YMg2SbO6 (space group C2/m, No. 12) by HSE06 => computed band gap 5.21 eV
BeSiO3 (space group R-3c), (11-26) surface by r²SCAN => ionization energy 7.86 eV
SrLu2O4 (space group Cmcm) by r²SCAN => formation energy -3.60 eV/atom
Cs3Y2ScSe3S3 (space group Cm, No. 8) by HSE06 => computed least direct gap 3.11 eV